Si3As4 [I-42m], (001) surface by r2SCAN+rVV10 -> ionization potential 5.15 eV
hexagonal NiCo<sub>3</sub>LuB [#191] by r2SCAN+rVV10 -> ΔE<sub>f</sub> -0.26 eV per atom
tetragonal CuPt<sub>2</sub>Ti [#139] by r2SCAN meta-GGA -> calculated energy band gap 0.00 eV
tetragonal Th<sub>4</sub>LaN<sub>5</sub> [#87], point defect He<sub>i</sub> by r2SCAN meta-GGA -> binding energy (BE) of one additional He atom -2.15 eV, volume change on inserting one He atom 4.6 Å^3, change in total cell magnetisation on addition of one helium atom 0.00 Bohr magnetons